First-principles data

compound  symmetry  system  functional  static dielectric constant  experiment
orthorhombic perovskite LaScO3  -  +1.6% biaxial strain in the (001) plane, other dimensions held  GGA-PBEsol  35  unstrained LaScO3 (Pnma): static permittivity 30 (298 K)
AgPb2Br5  C2/c, no. 15  at 1.5 GPa  r²SCAN  37  -
AgMgBO3  P-1, no. 2  -  r²SCAN  8  -
Li2ScGaS4  I-4, no. 82  -  GGA-PBEsol  8  -
RaSrSTe  R3m, no. 160  -  r²SCAN  12  -
CuBiS2  R-3m, no. 166  -  GGA-PBEsol  29  -
NaInO2  P63/mmc  -  r²SCAN  10  -
Li3NbS3Te  R3m  -  r²SCAN  4  -
Cs2RbScF6  Fm-3m, no. 225  -  r²SCAN  11  -
Mg2ZnSSe2  Cmc21, no. 36  -  GGA-PBEsol  8  -
Cu3TaS2Te2  Cmm2  at 6 GPa  r²SCAN  9  -
CsRbLi2Sn2S4  Cm, no. 8  -  r²SCAN  11  -